Simulation summary

ωB97M-V//ωB97X-D3(BJ) gives gaseous HN3 (name: hydrazoic acid) a vertical ionization energy of 10.70 eV and an adiabatic IE of 10.59 eV.

RPBE gives sigma-9 (221)[1-10] symmetric tilt grain boundary in bcc Mo containing Sn (one solute atom per 0.89 nm²) (remark: only its sign in r2SCAN was checked against measurements) a Rice-Wang change in work of separation per solute atom, solute left in its as-cleaved position (negative if embrittling) of -1.15 eV.